Calculations on tetragonal Zn5Pr6 (I4/mmm) with r²SCAN (remark: 4f moments left out; the magnetic order is undecided) yield a highest magnetic moment on any atom of 0.13 μ_B, a J_s of 0.03 T, a magnitude of the spin polarisation P at the Fermi energy of 4 % and an energy by which FM order is favored over the best competing order of 3 meV per magnetic atom.

Calculations on rhombohedral CaMnC2O6 (R-3) with r²SCAN yield a highest magnetic moment on any atom of 4.26 μ_B, a J_s of 0.00 T and an energy by which FM order is favored over the best competing order of -4 meV per magnetic atom.

Calculations on triclinic Pb8Ge7VF48 (P-1) with r²SCAN (remark: the magnetic order is undecided) yield a highest magnetic moment on any atom of 0.76 μ_B, a J_s of 0.01 T and an energy by which FM order is favored over the best competing order of 0.0 meV per magnetic atom.

Calculations on Rb3Ge4 (P-4) with r²SCAN yield a highest magnetic moment on any atom of 0.07 μ_B, a J_s of 0.01 T and a magnitude of the spin polarisation P at the Fermi energy of 2 %.

With r2SCAN+U+rVV10, we obtain for monoclinic V3Sr2O9 (Cc) a highest magnetic moment on any atom of 0.71 μ_B, a J_s of 0.00 T and an energy by which FM order is favored over the best competing order of -4 meV per magnetic atom.

With r2SCAN+D4, we obtain for triclinic Ag4Ta7PF48 (P1) (remark: the magnetic order is undecided) a highest magnetic moment on any atom of 0.62 μ_B and a J_s of 0.05 T.

Calculations on antiperovskite CuNi3N with r²SCAN yield a highest magnetic moment on any atom of 0.31 μ_B, a J_s of 0.23 T, a magnitude of the spin polarisation P at the Fermi energy of 43 % and an energy by which FM order is favored over the best competing order of 9 meV per magnetic atom.

Calculations on cubic In31RuSb32 (P-43m) with r2SCAN+rVV10 yield a highest magnetic moment on any atom of 0.49 μ_B, a J_s of 0.00 T, a magnitude of the spin polarisation P at the Fermi energy of 0.00 % and an energy by which FM order is favored over the best competing order of -6 meV per magnetic atom.

Calculations on orthorhombic MnNd2N3 (Immm) with r²SCAN (remark: 4f moments left out) yield a highest magnetic moment on any atom of 2.86 μ_B, a J_s of 0.00 T and an energy by which FM order is favored over the best competing order of -191 meV per magnetic atom.

With r²SCAN, we obtain for Mg7Mn(O2)8 (R-3) (remark: the magnetic order is undecided) a highest magnetic moment on any atom of 4.16 μ_B, a J_s of 0.25 T and an energy by which FM order is favored over the best competing order of -1 meV per magnetic atom.

Calculations on TaVC2 (R-3m) with r²SCAN yield a highest magnetic moment on any atom of 0.57 μ_B, a J_s of 0.00 T, a magnitude of the spin polarisation P at the Fermi energy of 0.00 % and an energy by which FM order is favored over the best competing order of -11 meV per magnetic atom.

Calculations on triclinic Mo6InGd3O24 (P1) with r²SCAN (remark: the magnetic order is undecided) yield a highest magnetic moment on any atom of 6.88 μ_B, a J_s of 0.53 T and an energy by which FM order is favored over the best competing order of 0.0 meV per magnetic atom.